DD-PBE0 on HSE06 geometries run on gallium nitride (GaN), vacancy on the Ga sublattice neighboring a substitutional Zn impurity at the Ga site, charge -1, spin 3/2, about C1 symmetry, nucleus: N with 3 Ga at 1.93 Å, 3.54 Å from the atom with the most spin finished: ¹⁴N Fermi contact hyperfine constant = 10.9 MHz, dipolar hyperfine coupling T of ¹⁴N (A∥ = A_iso + 2T) = 11.7 MHz, ¹⁴N nuclear quadrupole coupling constant = 3.59 MHz, Voronoi atomic spin population ρ = 0.767 electrons